Computed values

| crystal | symmetry | system | theory | remark | result |
|---|---|---|---|---|---|
| Ru2CuAl6 | C2/m | (100) surface, 8.4 Å film | DFT-r2SCAN | - | work function 3.87 eV |
| Cs₂CeI₆(111) slab | Fm-3m, cubic | d_slab = 20.3 Å | DFT-PBEsol | - | E_surf 0.05 J/m^2 |
| Sc₈C₃N | R-3m, rhombohedral | neutral interstitial hydrogen, 48-atom cell, μi = μi(pure element) | r2SCAN+D3(BJ)-ATM | - | formation energy E_f -1.10 eV |
| Sr₂CdAsSb | Cmc2₁, orthorhombic | selenium at the antimony position, 1 out of 6 | DFT-HSE06 | - | computed maximum gap around the Fermi energy 0.955 eV; computed gap between the highest occupied and lowest unoccupied levels 0.000 eV |
| MoCrC₂ | P-3m1, trigonal | neutral vacant chromium site (site 2 of 2), supercell size: 32 atoms | DFT-r2SCAN | - | average outward breathing displacement of the defect's nearest neighbours 0.128 angstrom; largest displacement of a host atom 0.130 angstrom |
| GaAl4As3Sb2 | I-4m2 | Sn substituting for Al (site 1 of 2), 1 in 20 | DFT-PBEsol | doubtful | substitution energy 1.10 eV |
| Ag₂HfCl₆ | - | neutral vacant silver site in a sheet, supercell size: 36 atoms | DFT-PBEsol | - | work function 6.82 eV |
| Sr₃Fe₂CoO₉ | P-3m1, trigonal | potassium at the strontium position (site 2 of 2), 1 out of 9 | DFT-HSE06 | doubtful: the cells may be in different spin or electronic states, so their differences needn't come from the stated change | DOS near EF (about ±0.4 eV) 0.079 states/eV per atom; spin polarization ratio near the Fermi energy 87.91 %; total spin magnetic moment of the cell 32 μB; max. atomic spin moment ms 3.700 μB |
| W₃MoS₈ | Pm, monoclinic | two-dimensional crystal, 1 layer thick | TM | - | IP 5.80 eV |
| α-molybdenum diboride | - | gallium at the molybdenum position, 1 out of 8 | PET-MAD-S 1.6 (machine-learned potential) | - | substitution energy 2.26 eV |
| Ti₃AuH₃ | Pm-3n, cubic | tungsten at the titanium position, 1 out of 12 | WC | doubtful: it includes the strain energy of another functional's geometry | substitution energy 1.63 eV |
| PdCuSn(001) slab | I4/mmm, tetragonal | d_slab = 6.8 Å | HSEsol | doubtful | DOS near EF (about ±0.2 eV) 0.392 states/eV per atom |
| CoAl₂S₄ | I4₁/amd, tetragonal | germanium at the aluminum position, 1 out of 8 | DFT-HSE06 | not the ground state; doubtful: the moment doesn't fit the electron count, so bands are partly filled on this k-mesh | computed maximum gap around the Fermi energy 0.716 eV; computed gap between the highest occupied and lowest unoccupied levels 0.000 eV; total spin magnetic moment of the cell 11.5 μB; max. atomic spin moment ms 2.544 μB |
| Zn₃Cd₂S₄Se | P1, triclinic | - | DFT-r2SCAN | - | V/N 22.3 Å³ per atom |
| BaScAuTe3 | Cmcm | - | HSEsol | - | computed band gap 0.76 eV |
| TaPt5 | C2/m | - | EAM (force field) | - | V/N 15.5 Å³ per atom |
| Hf2TaSnS8 | P3m1 | neutral S vacancy (site 7 of 8), 48-atom cell | r2SCAN+SOC | - | DOS near EF (about ±0.4 eV) 0.277 states/eV per atom |
| Ba2AgIn3Sn4 | P-4m2 | neutral Ag-on-In antisite (5-fold site), 30-atom cell, from the pure elements | DFT-PBEsol | doubtful | formation energy E_f -0.46 eV |
| CdSnAt₄ | P2₁/m, monoclinic | - | DD-r2SCANH | - | computed band gap 1.81 eV |
| Zr₂WGe₂(100) slab | P4/mbm, tetragonal | d_slab = 10.2 Å | DFT-PBEsol | - | work function 4.00 eV |
| KPrS2 | R-3m | Bi substituting for Pr, 1 in 7 | r2SCAN+SOC | doubtful: the cells may be in different spin or electronic states, so their differences needn't come from the stated change | DOS near EF (about ±0.4 eV) 0.154 states/eV per atom |
| MnCoGe(10-10) slab | P6₃/mmc, hexagonal | d_slab = 3.5 Å | DFT-PBEsol | - | magnetic moment 1.35 Bohr magnetons per atom |
| Zn₂SiO₅ | Cm, monoclinic | copper at the zinc position, 1 out of 8 | SOGGA | - | computed gap between the highest occupied and lowest unoccupied levels 0.374 eV |
| Rh₃Co₅ | P2/m, monoclinic | - | DFT-PBEsol | - | magnetic moment 1.20 Bohr magnetons per atom |